| Compound | Symmetry | Method | Mean atomic volume [Å3/atom] |
|---|---|---|---|
| Bi3Sb2I5F10 | P-1 | r2SCAN+D4 | 22.6 |